Computed values

Q: What does PBEsol give for the (100) surface of USi2 (space group I41/amd) (3.8 Å film)?
A: The E_surf is 2.00 J/m².

Task: estimate the MACE-MPA-0 (machine-learned potential) result for Ir substituting for Pt (site 1 of 7) in Pt11Al5 (space group P2/m) (1 in 22).
Answer: energy of substitution 0.62 eV

Q: What does r2SCAN give for a substitutional Br impurity at the Se site in a sheet of NbMoS3Se (substitution level 1/6)?
A: The a is 3.314 Å, the unit cell dimension b is 5.743 Å, the thickness excluding van der Waals radii is 3.351 Å, the mean dopant–neighbour distance over the 3 closest atoms is 2.661 Å and the areal strain based on area per atom is -0.015 %.

Q: What does MS0 give for a substitutional Cd impurity at the Au site in orthorhombic YAuAl (space group Pnma) (substitution level 1/8)?
A: The density of states N(E) averaged over approximately E_F ± 0.4 eV is 0.484 states/eV per atom.

Q: What does r2SCAN+rVV10 give for the (100) surface of Rb2NaMnF6 (space group I4/mmm) (5.9 Å film)?
A: The largest local spin magnetic moment μ_spin is 3.382 μB.

Task: estimate the HSE06 result for the (11-20) facet of rhombohedral LaAu4AgGa2 (space group R-3m) (11.1 Å thick film) (remark: doubtful).
Answer: density of states N(E) averaged over approximately E_F ± 0.2 eV 0.361 states/eV per atom

Experimentally, undoped InGaO3 (β-Ga2O3 type, C2/m) has a band gap of 3.3 eV (approximate).
Task: estimate the HSE06 result for a substitutional Fe impurity at the In site in hexagonal InGaO3 (substitution level 1/6).
Answer: computed maximum bandgap in the neighbourhood of the Fermi energy 3.283 eV, computed energy of the lowest unoccupied state relative to the highest occupied state 3.283 eV, net spin magnetisation per cell 5 μB and largest local spin magnetic moment μ_spin 4.264 μB

Q: What does PBEsol give for monoclinic Ba2AuS2Cl (space group C2/m) (remark: doubtful: the cells may differ in a second way, such as a distortion that only some of them made, so their differences needn't come from the stated change)?
A: The electron effective mass is 1.06 m0.

Task: estimate the r2SCAN result for neutral antisite Ag on the Sc sublattice in tetragonal Sc2NiAg (space group P4/mmm) (32-atom host supercell, chemical potentials taken from the elemental phases).
Answer: ΔE_f 0.60 eV

Q: What does PBEsol give for a substitutional B impurity at the O site (6-fold site) in tetragonal BaNb4O6 (space group P4/mmm) (substitution level 1/24)?
A: The energy of substitution is 6.89 eV.

Task: estimate the rVV10 result for a 2D sheet of triclinic InSb3S2Te4 (space group P1) (2 ML).
Answer: EA 5.09 eV

Q: What does AM05 give for Hf4SiC2 (space group Cmcm)?
A: The density of states N(E) averaged over approximately E_F ± 0.4 eV is 0.413 states/eV per atom.